compound & symmetry & functional & remark & result \\
\hline
CaBi$_2$SnO$_8$ & C2/m & HSE06 & - & calculated VBM–CBM gap 1.17 eV \\
Mn$_2$FeGeO$_6$ & Pna2$_1$ & r2SCAN+U & - & maximum atomic magnetic moment μ$_{max}$ 4.05 Bohr magnetons; magnetization 0.00 T; FM stabilisation energy against the most favourable competing order -3 meV per magnetic atom \\
Mo$_5$NiP$_2$ & Pmmn & r2SCAN+rVV10 & - & crystallographic density D$_x$ 8.84 g/cm³; E$_{compound}$ − E$_{competing}$ phases 91 meV atom⁻¹; cohesive energy (E$_{coh}$) 5.57 eV per atom; DOS at the Fermi level 0.58 per eV per atom \\
SrCa$_2$In$_2$N$_4$ & P2$_1$/m & HSE06 & - & calculated VBM–CBM gap 0.00 eV \\
Y$_2$Ge & Ima2 & r²SCAN & the magnetic order is undecided & net spin moment 0.02 Bohr magnetons per atom \\
Lu$_2$Fe$_3$Si$_4$ & Cmcm & r²SCAN & - & modulus of rigidity 67 GPa; Young modulus 171 GPa \\
MgSe & I4$_1$md & r2SCAN+rVV10 & - & net spin moment 0.00 Bohr magnetons per atom \\
MnFe2CoBe8 & P-4m2 & r²SCAN & - & E$_f$ -0.22 eV per atom \\